crystal  space group  system  method  E_RPBE(compound) − E_RPBE(competing-phase mixture) [meV atom⁻¹]
Y4Ga2O9  P21/c  compare: mixture  RPBE against the same mixture relaxed again  1
orthorhombic MgNb₂O₆  Pbcn  compare: mixture  RPBE against the same mixture relaxed again  -49
C40 TaGe₂  -  compare: mixture  RPBE against the same mixture relaxed again  -1
AlB2-type MnB₂  P6/mmm  compare: mixture  RPBE against the same mixture relaxed again  62
AlB2-type TaB₂  P6/mmm  compare: mixture  RPBE against the same mixture relaxed again  57
cubic ScHf₃N₄  Pm3̄m  compare: mixture  RPBE against the same mixture relaxed again  1
Sc3SeS2  Immm  compare: mixture  RPBE against the same mixture relaxed again  55
filled Re3B-type V₃PN  -  compare: mixture  RPBE against the same mixture relaxed again  5